DFT results

With HSE06, we obtain for zirconium on the silicon site near the interface of o-Hf₀.₅Zr₀.₅O₂(100) on a-SiO₂ (1.1 Å into the amorphous SiO2 from interface 1, at a site bonded to 4 O) (remark: one site in one model; a metastable level; involves a charge at which the stack's own anions bond to each other; this method missed its lab check) a transition level above valence band of orthorhombic Hf0.5Zr0.5O2 (+2/+1) of 1.88 eV, a transition level below conduction band of orthorhombic Hf0.5Zr0.5O2 (+2/+1) of 3.69 eV, a transition level above valence band of amorphous SiO2 (+2/+1) of 2.42 eV and a transition level below conduction band of amorphous SiO2 (+2/+1) of 5.06 eV.
With HISS, we obtain for the La_Hf-Zr_Hf associate in m-hafnium(IV) oxide (net spin 2 μB at charge +1 and 1 μB at charge 0) (remark: such values missed their lab check) a vertical emission energy if radiative (electron capture at charge +1) of 4.40 eV.
Calculations on the third transition state in the aqueous cleavage of the Si-C bond of SiF3-CH=CH2 (a cluster model of a low-k film, as made or after a plasma) by HF2⁻ (3 further explicit waters, etchant at 1 mol/L, associative path; at this point: Si-C breaks and H transfer) with B3LYP-D4/C-PCM yield a Si-C distance (bond to the leaving group) of 2.107 Å and a magnitude of the imaginary frequency of 1201 cm-1.
Calculations on diffusion of interstitial In in cubic titanium(IV) carbide [No. 225] with RPBE on r²SCAN geometries (remark: not checked against measurements) yield a migration barrier (in all three dimensions) of 4.51 eV, a solution energy at the highest saddle (against bulk In) of 13.28 eV, an energy of the true interstitial above the lowest form, where it takes a host atom's site of 3.45 eV and a migration barrier as a true interstitial, never resting on a host atom's site of 1.14 eV.
With r²SCAN, we obtain for an O atom (bonded to 2 In and 1 Ga; 2.84 Å from the defect) at an O vacancy holding one H (charge -1; as H on metal; the missing O was bonded to 2 In and 2 Ga; nearest metals Ga at 1.6 Å, Ga at 1.7 Å, In at 2.5 Å, In at 2.9 Å and In at 3.5 Å) in amorphous mixed oxide of indium, gallium and zinc in the atomic proportions 3:2:1 (remark: not checked against measurements; a learned potential made the glass; metals trap two of the electrons, and in HSE06 such forms are almost never as stable as charge +1; includes a lasting rearrangement of the glass; without the cell's charged background, about 0.2 eV higher per unit of positive charge; with the core hole its sign may differ) an initial-state O 1s binding-energy shift (relative to its element's mean in the defect-free film) of -0.60 eV and an initial-state O 1s binding-energy shift (relative to the same atom without the defect) of 0.32 eV.
Calculations on Re_Ga in beta-gallium sesquioxide (charge +4, on the Ga site with 4 O at 1.84 to 1.87 Å) with r²SCAN yield a Bader charge of O (mean over 2 atoms 1.7 Å from the defect's centre) of -0.91 e, a Bader charge of O (mean over 2 atoms 1.8 Å from the defect's centre) of -1.04 e, a Bader charge of O (one atom 2.3 Å from the defect's centre) of -1.26 e, a Bader charge of O (one atom 2.4 Å from the defect's centre) of -1.26 e, a Bader charge of Ga (mean over 2 atoms 3.0 Å from the defect's centre) of 1.99 e and a Bader charge of O (mean over 2 atoms 3.3 Å from the defect's centre) of -1.29 e.
Calculations on V_O near the a-HfO₂/a-SiO₂ interface (0.8 Å into the amorphous SiO2 from interface 1) with r²SCAN (remark: one site in one model; a nearby site is lower; a lower state of another sort isn't counted; the same calculation in HSE06 missed its lab check) yield a transition level above valence band of amorphous HfO2 (+2/0) of 1.20 eV.
With harmonic transition-state theory on rev-vdW-DF2, we obtain for the reaction N2H4* → 2 NH2* on Rh(211) precovered with 1.7 hfac per nm² (1.78 nm² cell, hfac: hexafluoroacetylacetonate) (remark: this method missed its lab check on clean surfaces' barriers; the layer has a lower arrangement that the search missed; the search may have missed a lower arrangement of the layer; any barrier to entering the layer is left out) a log10 of the reaction probability per collision from the gas (300 °C, if the layer doesn't block it) of 0.0.
Calculations on Cr on Zr's site in ZrC [Fm-3m] (rich limits set by the pure elements or spontaneous vacancies, ignoring other compounds) with optB86b-vdW on r²SCAN geometries (remark: not checked against measurements) yield a solution energy (Zr-rich, Cr from bulk Cr) of 2.78 eV and a solution energy (C-rich, Cr from bulk Cr) of 1.59 eV.
With DD-r²SCAN, we obtain for Na_Ga in gallium monoarsenide (net spin 0 μB at charge 0 and 1 μB at charge -1) (remark: the spin is unsure; may be a broken-symmetry spin state; other motions may carry the capture; from an extrapolated curve; such barriers missed their lab check, and real ones can be far lower) a Marcus capture barrier (electron capture at charge 0) of 1.60 eV.
With r²SCAN, we obtain for a Ga atom (bonded to 5 O; 3.54 Å from the defect) at interstitial H (charge +1; as a hydroxyl; nearest metals Ga at 2.4 Å, Ga at 2.4 Å, Ga at 2.8 Å, Zn at 2.9 Å and Ga at 3.0 Å) in a-Ga-Zn-O (cation ratio Ga:Zn = 5:1) (remark: not checked against measurements; a learned potential made the glass; without the cell's charged background, about 0.2 eV higher per unit of positive charge; with the core hole its sign may differ) an initial-state Ga 1s binding-energy shift (relative to its element's mean in the defect-free film) of 0.25 eV and an initial-state Ga 1s binding-energy shift (relative to the same atom without the defect) of 0.09 eV.
Calculations on the band of the antisymmetric N-H stretch of NH2 bonded to Ge (one mode per cell) at the reacting site after the step NH3(g) → NH2* + H* (at neighbouring atoms of two dimers in one row (bare Ge and bare Ge)) on clean Si(001)-2×1 (2.4 nm² cell) with PBEsol (remark: not checked against measurements; the product may have lower forms) yield an infrared intensity (per cell, field normal to the surface) of 2.7 km/mol.
With HISS, we obtain for P on Ge's site next to a vacancy of Ge in diamond-cubic Ge [Fd-3m] (net spin 0 μB at charge -1 and 1 μB at charge -2) (remark: the spin is unsure; this method missed its lab check) a transition level above valence band (-1/-2) of 0.56 eV and a transition level below conduction band (-1/-2) of 0.50 eV.
Calculations on interstitial Ga near the interface of amorphous SiO2 on amorphous InGaZnO4 (model 2) (0.5 Å into the amorphous InGaZnO4 from interface 2, bonded to 5 O at charge +3, bonded to 1 In + 3 O at charge +1) with HSE06 (remark: one site in one model; one charge is only metastable; includes a wider rearrangement of the stack; the defect moves or rebonds away from this site; not converged with the cell's size; its depth differs with its charge; this method missed its lab check) yield a transition level above valence band of amorphous InGaZnO4 (+3/+2) of 3.82 eV, a transition level below conduction band of amorphous InGaZnO4 (+3/+2) of -1.20 eV, a transition level above valence band of amorphous SiO2 (+3/+2) of 4.55 eV and a transition level below conduction band of amorphous SiO2 (+3/+2) of 2.92 eV.
With r²SCAN, we obtain for sulfur trapped by the platinum vacancy in cubic platinum dialuminide [No. 225] (S next to 8 Al) (remark: not checked against measurements; the lowest interstitial has a host atom off its site, which may take a high barrier to reach; in the undisturbed crystal it would dissolve less, bind to vacancies much more strongly and perhaps move faster) a binding energy of interstitial S to the vacancy (positive if they attract, without zero-point energy) of 2.45 eV and a binding energy of interstitial S to the vacancy (positive if they attract, with zero-point energy) of 2.46 eV.
Calculations on Re on Si's site in β-Si3N4 [P63/m] (charge +1, spin 1, about Cs symmetry, nucleus: Si with 4 N at 1.72 to 1.74 Å, 3.09 Å from the atom with the most spin, mean of 2 alike) with DD-PBE0 on HSE06 geometries yield a net spin on the atom (in its Voronoi cell) of 0.014 electrons.
With PBE0-D3(BJ)//ωB97X-D3(BJ), we obtain for the reactant complex of the gas-phase protolysis Sc(OH)2Cl + H2O → Sc(OH)3 + HCl (singlet) (remark: not checked against measurements) an enthalpy at 298 K relative to the separated reactants of -96.4 kJ/mol.
With PBEsol ΔSCF on r²SCAN+rVV10 geometries, we obtain for a surface N atom (bonded to 2 H and Si, and to Zr of the adsorbate; 0.4 Å below the adsorbate-free surface's top heavy atom) beside the adsorbed product of the step N-H* + Zr(NMe2)4 → N-Zr(NMe2)3* + HNMe2 on low-cristobalite SiO₂(101) covered with NH₂ at an areal density of 4.9 nm⁻² (coverage 0.61 per nm²) (remark: its lab check passed, but had no case like this; one of several forms of this termination; the surface is metastable, as it has a lower form; the product may have lower forms) a core-level N 1s binding energy (from the vacuum level of the adsorbate-free surface, calibrated to one measured line) of 403.29 eV.
With r²SCAN, we obtain for an In atom (bonded to 6 O; 2.90 Å from the defect) at an O vacancy with one H 4.3 Å away (charge -1; as H on metal; the missing O was bonded to 2 In and 1 Ga; the metals nearest to the vacant site are In at 1.8 Å, In at 2.0 Å, In at 2.2 Å, In at 2.3 Å and In at 3.8 Å) in a-In-Ga-O (cation ratio In:Ga = 2:1) (remark: not checked against measurements; a learned potential made the glass; it may ionize in a larger cell; metals trap two of the electrons, and in HSE06 such forms are almost never as stable as charge +1; without the cell's charged background, about 0.2 eV higher per unit of positive charge; with the core hole its sign may differ) an initial-state In 1s binding-energy shift (relative to its element's mean in the defect-free film) of 0.07 eV and an initial-state In 1s binding-energy shift (relative to the same atom without the defect) of 0.12 eV.
Calculations on Si–F bond scission by OH⁻(aq) in the Si(SiH₃)₃–F cluster representing a halogen-etched Si surface (6 further explicit waters, etchant at 1 mol/L, associative path) with ωB97M-V/SMD//B3LYP-D4 (remark: this method missed its lab check; the change with temperature is unreliable) yield a Gibbs energy barrier at 80 °C (largest rise from the reactants or any minimum reached first) of 16.8 kJ/mol and a log10 of the Eyring rate per bond in s⁻¹ (80 °C, 1 mol/L of etchant) of 10.4.
Calculations on randomly placed Pd atoms on Ru sites in Ru [P63/mmc] (3.1 per 100 lattice sites) with PBEsol yield a root-mean-square displacement of the atoms from their lattice sites of 0.02 Å and a largest principal strain against the perfect crystal at equal volume (in any cell, uncertain by up to 2 points) of 0.1 %.
Calculations on Ru₃₀Al₄₅N₂₅ (amorphous) (melt-quenched) with r²SCAN on PBEsol geometries (remark: its elements have begun to separate, so it may depend on the cell's size; not fully relaxed; a learned potential made the glass) yield a rough share of the projected density of states at the Fermi level (on Ru) of 92 %, a rough share of the projected density of states at the Fermi level (on Al) of 3 % and a rough share of the projected density of states at the Fermi level (on N) of 4 %.
With HSE06, we obtain for C on O's site in a stack of monoclinic HfO2(010) between TiN(001) electrodes with 7.5 more O per nm² (9.9 Å from the electrode's outer plane at interface 1, in the monoclinic HfO2, at a site bonded to 3 Hf, 9.4×10¹³ per cm²) (remark: one site in one model; far spins add noise; not checked against measurements) a formation energy at the electrode's Fermi level (against graphite and O2 molecules) of 9.12 eV.
Calculations on the splitting of the Si(OH)F-Si bond by NH₂O⁻ at a (100)-type edge atom of a water-solvated ten-atom silicon cage with dangling bonds saturated by hydrogen (3 further explicit waters, etchant at 1 mol/L, associative path) with ωB97M-V/SMD//B3LYP-D4 (remark: this method missed its lab check) yield a Gibbs energy of the reactant complex relative to the separated reactants (25 °C) of -33.3 kJ/mol, a Gibbs energy of the first transition state relative to the separated reactants (Si-O forms and H transfer, 25 °C) of -10.3 kJ/mol, a Gibbs energy of the first intermediate relative to the separated reactants (adduct, 25 °C) of -46.1 kJ/mol, a Gibbs energy of the second transition state relative to the separated reactants (Si-Si breaks, 25 °C) of -28.8 kJ/mol, a Gibbs energy of the second intermediate relative to the separated reactants (with the bond broken and a new group on the center, 25 °C) of -39.5 kJ/mol and a Gibbs energy of the third transition state relative to the separated reactants (H transfer, 25 °C) of -31.7 kJ/mol.